IrGaGe$_{2}$ in Cmcm, orthorhombic; r2SCAN meta-GGA (remark: metallic, and in good metals electrons carry most of the heat); bulk over shear modulus: 2.14; longitudinal sound speed: 4.71 km/s; transverse sound speed: 2.53 km/s; mean sound speed: 2.82 km/s; Debye temperature: 330 K; minimum lattice thermal conductivity: 0.84 W/(m K)
Li$_{4}$ScUO$_{6}$ in C2, monoclinic; r2SCAN+U; electrons per atom (filled shells, Sc 3d): 1.2; band centre from the valence band top (filled shells, Sc 3d): -3.63 eV; electrons per atom (filled shells, U 6d): 1.7; band centre from the valence band top (filled shells, U 6d): -4.36 eV; electrons per atom (filled shells, U 5f): 2.6; band centre from the valence band top (filled shells, U 5f): -1.73 eV
BrF5 in Cmc21; r2SCAN+rVV10; mean electron effective mass: 3.20 electron masses
YSc$_{5}$Zn$_{4}$ in P4/mmm, tetragonal; r2SCAN meta-GGA; mean Bader charge (Y): 0.49 e; mean Bader charge (Sc): 1.14 e; mean Bader charge (Zn): -1.54 e
RbTmBeS$_{3}$ in Cmcm, orthorhombic; r2SCAN shifted to the HSE06 gap (remark: 4f levels left out); onset of direct absorption at 1 per μm: 3.72 eV; calculated onset above band gap: 0.11 eV; onset of direct absorption at 10 per μm: 4.39 eV; direct absorption at 589 nm: 0.00 per μm; efficiency of an ideal solar cell 0.5 μm thick by direct absorption: 0.5 %
BaCu$_{3}$Rh$_{4}$O$_{12}$ in Im$\bar{3}$, cubic; r2SCAN+U; interband ε2 (0.5 eV): 24; interband ε2 (0.75 eV): 8.9; interband ε2 (1 eV): 4.1; interband ε2 (1.25 eV): 2.1; interband ε2 (1.5 eV): 2.5; interband ε2 (2 eV): 7.0
Ti4Al2ON in P-3m1; r2SCAN meta-GGA; electrons per atom (filled shells, N 2p): 4.1; band centre from the Fermi level (filled shells, N 2p): -5.53 eV
Ba$_{2}$Mg$_{3}$In$_{4}$Al in P$\bar{4}$m2, tetragonal; r2SCAN meta-GGA (remark: metallic, and in good metals electrons carry most of the heat); bulk over shear modulus: 1.67; longitudinal sound speed: 3.76 km/s; transverse sound speed: 2.17 km/s; mean sound speed: 2.41 km/s; Debye temperature: 234 K; minimum lattice thermal conductivity: 0.48 W/(m K)
YMnFeB$_{2}$ in I$\bar{4}$m2, tetragonal; r2SCAN meta-GGA; nearest neighbours (Fe–B): 2.09 Å; nearest neighbours (Mn–B): 2.09 Å; nearest neighbours (Y–B): 2.84 Å
Y$_{2}$MgCu$_{3}$Ga$_{4}$ in P$\bar{4}$m2, tetragonal; r2SCAN meta-GGA; states at the Fermi level per eV per atom of its element (Y 4d): 0.79; states at the Fermi level per eV per atom of its element (Cu 3d): 0.12; states at the Fermi level per eV per atom of its element (Ga 4s): 0.030; states at the Fermi level per eV per atom of its element (Ga 4p): 0.51
Li$_{2}$NiAl$_{8}$ in P4/mmm, tetragonal; r2SCAN meta-GGA; field gradient Vzz (Li): 0.03 ×10²¹ V/m²; field gradient Vzz (Ni): 1.14 ×10²¹ V/m²; field gradient's asymmetry (Ni): 0.00; quadrupole coupling size (Ni): 4.46 MHz; highest NQR line (Ni): 2.23 MHz
CoPd2S2 in Ibam; r2SCAN meta-GGA; net magnetic moment: 0.00 μB per atom
Sr$_{2}$MgPt$_{3}$Sn$_{4}$ in P$\bar{4}$m2, tetragonal, 119Sn nuclear gamma resonance (NGR) spectrum; r2SCAN meta-GGA; mean isomer shift against CaSnO3 or SnO2: 1.74 mm/s
Cs2PtTe2 in Immm; r2SCAN+rVV10; electrons per atom (filled shells, Cs 5p): 6.0; band centre from the valence band top (filled shells, Cs 5p): -9.20 eV; electrons per atom (filled shells, Pt 5d): 9.1; band centre from the valence band top (filled shells, Pt 5d): -2.53 eV; electrons per atom (filled shells, Te 5s): 1.8; band centre from the valence band top (filled shells, Te 5s): -10.97 eV
NH4ZnBr3 in P1; r2SCAN+rVV10; hole mass (at 21° from a): 2.0 m_e; hole mass (at 15° from [1−10]): 10 m_e
K2YHfS4 in P2/m; r2SCAN meta-GGA; absorption of a small sphere in water (400 to 700 nm): 2.5 μm²/μm³; absorption of a small sphere in water (700 to 1350 nm): 16 μm²/μm³
C$_{9}$H$_{6}$O$_{7}$Sr in P$\bar{1}$, triclinic; r2SCAN+rVV10; nearest neighbours (H–O): 0.99 Å; nearest neighbours (H–C): 1.08 Å; nearest neighbours (C–O): 1.23 Å; nearest neighbours (C–C): 1.38 Å; nearest neighbours (Sr–O): 2.50 Å
Tl$_{3}$CuF$_{6}$ in R$\bar{3}$m, rhombohedral; r2SCAN meta-GGA; formation energy: -1.89 eV per atom
CrTi6O12 in P-1; r2SCAN+U; electron mass (at 12° from [1−10]): 6.8 m_e; electron mass (at 6° from the normal to the ab plane): 14 m_e; electron mass (at 11° from [110]): 20 m_e
MoCoNi$_{6}$ in Amm2, orthorhombic; r2SCAN meta-GGA; states at the Fermi level: 0.83 per eV per atom
Ru$_{2}$HfSi in P4/mmm, tetragonal; r2SCAN meta-GGA; colour CIELAB (L*): 73; colour CIELAB (a*): 0.00; colour CIELAB (b*): 1; colour CIELAB (C*): 1
V$_{2}$O$_{3}$(OH)$_{2}$ in C2/m, monoclinic; r2SCAN+U+rVV10; volume: 9.5 Å³ per atom
HfAl$_{2}$ in I4$_{1}$/amd, tetragonal; r2SCAN meta-GGA; formation energy: -0.47 eV per atom
copper germanide (Cu$_{3}$Ge) in Pm$\bar{3}$m, cubic; r2SCAN meta-GGA; electrons per atom (filled shells, Cu 3d): 9.7; band centre from the Fermi level (filled shells, Cu 3d): -3.43 eV; electrons per atom (filled shells, Ge 4s): 1.6; band centre from the Fermi level (filled shells, Ge 4s): -9.09 eV; electrons per atom (filled shells, Ge 4p): 3.4; band centre from the Fermi level (filled shells, Ge 4p): -4.29 eV
Zr5Au3B in P63/mcm; r2SCAN meta-GGA; states at Fermi level with spin-orbit coupling: 0.73 per eV per atom
Ta$_{4}$V$_{2}$Si$_{3}$C$_{3}$ in C2/c, monoclinic; r2SCAN meta-GGA; electrons per atom (filled shells, C 2p): 3.3; band centre from the Fermi level (filled shells, C 2p): -4.99 eV
Pd$_{6}$CuSb in C2/m, monoclinic; r2SCAN meta-GGA; nearest neighbours (Pd–Cu): 2.66 Å; nearest neighbours (Pd–Pd): 2.67 Å; nearest neighbours (Pd–Sb): 2.71 Å
Ni$_{2}$Pt$_{2}$GeSi in P4mm, tetragonal; r2SCAN meta-GGA; states at Fermi level with spin-orbit coupling: 0.12 per eV per atom
CrO(PO$_{4}$) in Pnma, orthorhombic; r2SCAN+U; elastic constant (C11): 48.4 GPa; elastic constant (C12): 28.6 GPa; elastic constant (C13): 10.4 GPa; elastic constant (C22): 210 GPa; elastic constant (C23): 24.8 GPa; elastic constant (C33): 53.0 GPa
Li$_{3}$Y(BO$_{3}$)$_{2}$ in P2$_{1}$/c, monoclinic; r2SCAN meta-GGA; bulk over shear modulus: 1.98; longitudinal sound speed: 6.94 km/s; transverse sound speed: 3.82 km/s; mean sound speed: 4.25 km/s; Debye temperature: 584 K; minimum lattice thermal conductivity: 1.7 W/(m K)
La$_{2}$NiS in Cmcm, orthorhombic; r2SCAN meta-GGA; field gradient Vzz (Ni): 5.07 ×10²¹ V/m²; field gradient's asymmetry (Ni): 0.14; quadrupole coupling size (Ni): 19.8 MHz; highest NQR line (Ni): 9.95 MHz; field gradient Vzz (S): 0.77 ×10²¹ V/m²; field gradient's asymmetry (S): 0.66
La2Al2Ge3 in C2/m; r2SCAN meta-GGA; elastic constant (C44): 47.4 GPa; elastic constant (C55): 45.7 GPa; elastic constant (C66): 42.1 GPa; elastic constant (C15): -14.9 GPa; elastic constant (C25): 2.1 GPa; elastic constant (C35): 2.1 GPa